Computed values

Calculations on orthorhombic Pt2Ga intermetallic in #51 (r2SCAN structure, axes b < c < a) with r2SCAN + spin-orbit coupling + Boltzmann transport with a constant mean free path (remark: the same calculation in r2SCAN missed its lab check) yield an ordinary weak-field Hall coefficient at 295 K (negative if electron-like) (field along a) of 5.25 ×10⁻¹⁰ m³/C, an ordinary weak-field Hall coefficient at 295 K (negative if electron-like) (field along b) of -9.44 ×10⁻¹⁰ m³/C, an ordinary weak-field Hall coefficient at 295 K (negative if electron-like) (field along c) of 24.6 ×10⁻¹⁰ m³/C and an ordinary weak-field Hall coefficient at 295 K (negative if electron-like) (averaged over directions) of 6.82 ×10⁻¹⁰ m³/C.

Calculations on PdP3 in Im-3 (r2SCAN structure) with r2SCAN + spin-orbit coupling + Boltzmann transport with a constant mean free path (remark: the same calculation in r2SCAN missed its lab check) yield an ordinary weak-field Hall coefficient at 295 K (negative if electron-like) of 4.31 ×10⁻¹⁰ m³/C.

With HSE06 + Boltzmann transport with a constant mean free path, we obtain for cubic K (elemental potassium) in #225 (r2SCAN structure) (remark: the same calculation in r2SCAN missed its lab check) an ordinary weak-field Hall coefficient at 295 K (negative if electron-like) of -4.80 ×10⁻¹⁰ m³/C.

Calculations on Chevrel phase Mo6CaS8 (r2SCAN structure) with HSE06 + Boltzmann transport with a constant relaxation time (remark: the same calculation in r2SCAN missed its lab check on Hall coefficients for a constant mean free path) yield an ordinary weak-field Hall coefficient at 295 K (negative if electron-like) (field along a) of 14.7 ×10⁻¹⁰ m³/C, an ordinary weak-field Hall coefficient at 295 K (negative if electron-like) (field along c) of 19.7 ×10⁻¹⁰ m³/C and an ordinary weak-field Hall coefficient at 295 K (negative if electron-like) (averaged over directions) of 16.3 ×10⁻¹⁰ m³/C.

Calculations on orthorhombic ScGe (scandium monogermanide) in #63 (r2SCAN structure, axes c < a < b) with r2SCAN + Boltzmann transport with a constant mean free path (remark: this method missed its lab check; so anisotropic that a polycrystal's value can lie far from the mean) yield an ordinary weak-field Hall coefficient at 295 K (negative if electron-like) (field along a) of -0.617 ×10⁻¹⁰ m³/C, an ordinary weak-field Hall coefficient at 295 K (negative if electron-like) (field along b) of 1.86 ×10⁻¹⁰ m³/C, an ordinary weak-field Hall coefficient at 295 K (negative if electron-like) (field along c) of 6.59 ×10⁻¹⁰ m³/C and an ordinary weak-field Hall coefficient at 295 K (negative if electron-like) (averaged over directions) of 2.61 ×10⁻¹⁰ m³/C.

Calculations on orthorhombic MgOs3B4 (magnesium osmium boride) in #63 (r2SCAN structure, axes a < c < b) with HSE06 + Boltzmann transport with a constant relaxation time (remark: the same calculation in r2SCAN missed its lab check on Hall coefficients for a constant mean free path; so anisotropic that a polycrystal's value can lie far from the mean) yield an ordinary weak-field Hall coefficient at 295 K (negative if electron-like) (field along a) of -2.25 ×10⁻¹⁰ m³/C, an ordinary weak-field Hall coefficient at 295 K (negative if electron-like) (field along b) of 1.75 ×10⁻¹⁰ m³/C, an ordinary weak-field Hall coefficient at 295 K (negative if electron-like) (field along c) of -2.88 ×10⁻¹⁰ m³/C and an ordinary weak-field Hall coefficient at 295 K (negative if electron-like) (averaged over directions) of -1.13 ×10⁻¹⁰ m³/C.

With r2SCAN + Boltzmann transport with a constant mean free path, we obtain for hexagonal SnNbS2 (tin niobium sulfide) in #194 (r2SCAN structure) (remark: this method missed its lab check; the mean Hall coefficient's sign depends on the scattering that is assumed; the bands' parts of the mean Hall coefficient nearly cancel, so unequal scattering could change even its sign; so anisotropic that a polycrystal's value can lie far from the mean) an ordinary weak-field Hall coefficient at 295 K (negative if electron-like) (field along a) of 0.498 ×10⁻¹⁰ m³/C, an ordinary weak-field Hall coefficient at 295 K (negative if electron-like) (field along c) of -1.94 ×10⁻¹⁰ m³/C and an ordinary weak-field Hall coefficient at 295 K (negative if electron-like) (averaged over directions) of -0.316 ×10⁻¹⁰ m³/C.

Calculations on γ-titanium monohydride in #131 (r2SCAN structure) with HSE06 + Boltzmann transport with a constant relaxation time (remark: the same calculation in r2SCAN missed its lab check on Hall coefficients for a constant mean free path; the lattice has imaginary phonons at 295 K in one or more functionals; a component's sign depends on the scattering that is assumed; so anisotropic that a polycrystal's value can lie far from the mean) yield an ordinary weak-field Hall coefficient at 295 K (negative if electron-like) (field along a) of 0.957 ×10⁻¹⁰ m³/C, an ordinary weak-field Hall coefficient at 295 K (negative if electron-like) (field along c) of 4.58 ×10⁻¹⁰ m³/C and an ordinary weak-field Hall coefficient at 295 K (negative if electron-like) (averaged over directions) of 2.16 ×10⁻¹⁰ m³/C.

Calculations on C14 Laves phase Cu3Mg2Si (r2SCAN structure) with r2SCAN + Boltzmann transport with a constant mean free path (remark: this method missed its lab check; so anisotropic that a polycrystal's value can lie far from the mean) yield an ordinary weak-field Hall coefficient at 295 K (negative if electron-like) (field along a) of 1.40 ×10⁻¹⁰ m³/C, an ordinary weak-field Hall coefficient at 295 K (negative if electron-like) (field along c) of 1.37 ×10⁻¹⁰ m³/C and an ordinary weak-field Hall coefficient at 295 K (negative if electron-like) (averaged over directions) of 1.39 ×10⁻¹⁰ m³/C.

With PBEsol + Boltzmann transport with a constant mean free path, we obtain for A15 OsMo3 in #223 (r2SCAN structure) (remark: the same calculation in r2SCAN missed its lab check; the mean Hall coefficient's sign depends on the scattering that is assumed) an ordinary weak-field Hall coefficient at 295 K (negative if electron-like) of -0.440 ×10⁻¹⁰ m³/C.

With r2SCAN + spin-orbit coupling + Boltzmann transport with a constant relaxation time, we obtain for ZnAu3 (R2) (r2SCAN structure, axes c < b < a) (remark: the same calculation in r2SCAN missed its lab check on Hall coefficients for a constant mean free path) an ordinary weak-field Hall coefficient at 295 K (negative if electron-like) (field along a) of 0.338 ×10⁻¹⁰ m³/C, an ordinary weak-field Hall coefficient at 295 K (negative if electron-like) (field along b) of 6.21 ×10⁻¹⁰ m³/C, an ordinary weak-field Hall coefficient at 295 K (negative if electron-like) (field along c) of 5.03 ×10⁻¹⁰ m³/C and an ordinary weak-field Hall coefficient at 295 K (negative if electron-like) (averaged over directions) of 3.86 ×10⁻¹⁰ m³/C.

With PBEsol + Boltzmann transport with a constant mean free path, we obtain for cubic La3TlC (lanthanum thallium carbide) in #221 (r2SCAN structure) (remark: the same calculation in r2SCAN missed its lab check) an ordinary weak-field Hall coefficient at 295 K (negative if electron-like) of 4.97 ×10⁻¹⁰ m³/C.